Computed values

[r²SCAN] GaNiPd [P4/nmm, #129]: resistivity times mean free path, ρλ (along c) = 10.86 10⁻¹⁶ Ω m²
[GGA-PBEsol] BaZn₂SiSn [I4mm, #107], using the BaZn₂AlSn cell parameters: resistivity times mean free path, ρλ (along c) = 49.02 10⁻¹⁶ Ω m²
[r²SCAN] Pt₃YGe [P4mm, #99]: resistivity times mean free path, ρλ (along c) = 10.77 10⁻¹⁶ Ω m²
[r²SCAN] PtRhIn2 [P4/mmm]: resistivity times mean free path, ρλ (along c) = 7.471 10⁻¹⁶ Ω m²
[r²SCAN] PdNi3Si2 [P4mm]: resistivity times mean free path, ρλ (along c) = 31.40 10⁻¹⁶ Ω m²
[r²SCAN] Al₂Pt₃Sc [P4/mmm, #123]: resistivity times mean free path, ρλ (along c) = 20.56 10⁻¹⁶ Ω m²
[GGA-PBEsol] BaAu2B2 [I4/mmm]: resistivity times mean free path, ρλ (along c) = 20.38 10⁻¹⁶ Ω m²
[r²SCAN] Sc₂S [P4/nmm, #129]: resistivity times mean free path, ρλ (along c) = 21.23 10⁻¹⁶ Ω m²